First-principles data

[HSE06+BSE] Rb2MgCdF6 [Fm-3m], -1% biaxial strain in the (001) plane: binding energy E_bind of the lowest momentum-direct exciton = 1.669 eV, energy of the lowest optically active exciton = 6.103 eV, index of refraction at 589 nm (excitons included) = 1.556
[rev-vdW-DF2] 1T-hafnium diselenide [No. 164]: volume per atom = 24.8 A^3/atom
[MACE-MPA-0 (machine-learned potential)] V3HfSiC2 [No. 63]: formation energy = -0.59 eV atom⁻¹
[rVV10] Ni2VTe6 [No. 12], under an applied pressure of 6 GPa: maximum first-shell bond length around tellurium = 2.699 Å, volumetric change = -11.35 %
[WC] Lu2Si2O7 [C2/m], at 4.5 GPa: conduction-band effective mass = 0.48 m₀
[DFT-PBEsol] Ag2ZnSiSe2Te2 [C2] (remark: doubtful: the gap is so narrow that the bands may be inverted): conduction-band effective mass = 0.06 m₀
[DFT-r2SCAN] NiPd3Fe3Mn [No. 25], +1.6% (001) biaxial strain: magnetic moment = 1.87 μ_B/atom
[SCAN] Al2NiCo [No. 225] (remark: doubtful): mean Fermi velocity ⟨v_F⟩ = 8.656 10⁵ m/s